Formula  Symmetry  Functional  Result
Al5GaN6  P4/mmm, tetragonal  PET-OMAD-S (machine-learned potential)  modulus of rigidity (Hill average) 201.3 GPa; aggregate Young's modulus Y (VRH) 478.0 GPa; elastic modulus C11 581.1 GPa; elastic modulus C12 19.92 GPa; elastic modulus C13 169.4 GPa; elastic modulus C33 413.8 GPa
Pt3Fe2Ni5  P4/mmm  WC  calculated Eg 0.00 eV